cubic antiperovskite La<sub>3</sub>AlN, (211) surface plane by r2SCAN meta-GGA -> surface energy 1.02 J/m2
Co6 Ga1 Mn5 (space group No. 71), (123) surface plane by r2SCAN meta-GGA -> surface energy 2.32 J/m2
Ge7 Pb1 (space group No. 215), (221) surface plane by r2SCAN meta-GGA -> surface energy 0.91 J/m2
As1 Bi1 Hg1 (space group No. 156), (0001) surface plane by r2SCAN+rVV10 -> surface energy 0.44 J/m2
Cu16 Fe7 Ni1 Se32 Sn8 (space group No. 8), (001) surface plane by r2SCAN meta-GGA -> surface energy 0.39 J/m2
Ir3Si4 (space group Pnma), (101) surface by r2SCAN meta-GGA -> surface energy 1.97 J/m2
In11 O24 Sb3 (space group No. 1), (111) surface plane by r2SCAN meta-GGA -> surface energy 0.95 J/m2
YInN2 (space group Pna21), (120) surface by r2SCAN meta-GGA -> surface energy 1.39 J/m2
C3 S2 (space group No. 64), (001) surface plane by r2SCAN+rVV10 -> surface energy 0.10 J/m2
cubic SrTiO<sub>3</sub>, (210) surface plane by r2SCAN+rVV10 -> surface energy 1.50 J/m2
Cu1 Pt7 (space group No. 225), (331) surface plane by r2SCAN meta-GGA -> surface energy 1.99 J/m2
KInBr3 (space group P-3), (0001) surface by r2SCAN+rVV10 -> surface energy 0.15 J/m2
TaNb6Sb (space group Pm-3), (210) surface by r2SCAN meta-GGA -> surface energy 2.37 J/m2
N6 O14 Pd1 (space group No. 14), (100) surface plane by r2SCAN+rVV10 -> surface energy 0.10 J/m2
Sb1 Te2 (space group No. 164), (11-20) surface plane by r2SCAN+rVV10 (remark: perhaps lowered by a distortion) -> surface energy 0.29 J/m2
rock-salt CaSe (space group Fm-3m), (100) surface by r2SCAN+rVV10 -> surface energy 0.56 J/m2